{"compound": "m-Hf0.5Zr0.5O2 (-111) slab in vacuum (P21/c, 5 cation layers)", "system": "Hf and Zr in alternate planes, with 4 × (O replaced by NH) on each face per 44 Å² cell", "method": "r²SCAN+rVV10", "remark": "not checked against measurements", "average metal–NH bond length of surface μ_3-NH [angstrom]": 2.26, "average Bader charge per surface NH group with 3 cation neighbors [e]": -1.25, "average metal–NH2 bond length of surface μ_2-NH2 [angstrom]": 2.29, "average Bader charge per surface NH2 group with 2 cation neighbors [e]": -0.64, "mean surface M–(μ_3-O) bond distance [angstrom]": 2.11, "⟨q_Bader⟩ of surface O_3c [e]": -1.33}